{"compound": "ordered Cd0.5Zn0.5Te", "space_group": "P1", "system": "neutral Te monovacancy (site 4 of 4), 32-atom cell", "method": "DFT-PBEsol", "computed widest gap near the Fermi level [eV]": 1.334, "computed gap between filled and empty levels [eV]": 1.334}